Simulation summary

hexagonal WMo7N8 [P-6m2, no. 187], -0.8% biaxial strain in the (0001) plane by PET-OMat-S (machine-learned potential) -> energy relative to the unstrained cell 2.873 meV/atom, mean in-plane stress, positive in tension -5.747 GPa
orthorhombic TiTaO4 [Cmmm, no. 65], -0.5% biaxial strain in the (100) plane by PBEsol -> longest distance from Ti to its first shell of neighbours 1.993 Å, strain normal to the (100) plane 0.177 %
tetragonal Ga4PBi2Sb [I-42m, no. 121], at 2 GPa by PET-MAD-S 1.6+D3(BJ) (machine-learned potential) -> volume 26.5 Å³/atom
orthorhombic sodium lanthanum titanate (NaLaTi2O6) [Pmm2, no. 25] by LDA (remark: doubtful) -> mean electron effective mass 0.58 m_e
WReS2Se2 [P-6m2] by optB88-vdW -> volume 20.0 Å³/atom
monoclinic FeIrPtNi [P2/m, no. 10], on the lattice of FeCoPtNi by PBEsol -> mean distance to the nearest neighbour 2.546 Å, mean distance from the Ir site to its 12 nearest neighbours 2.575 Å
monoclinic Y2Sc2AlInN6 [P2/m, no. 10], -1.5% biaxial strain in the (001) plane by r2SCAN -> longest distance from N to its first shell of neighbours 2.389 Å, strain normal to the (001) plane 0.709 %
HfMoN [P3m1], on the lattice of HfMoC by PBEsol -> mean distance to the nearest neighbour 2.158 Å, mean distance from the N site to its 6 nearest neighbours 2.173 Å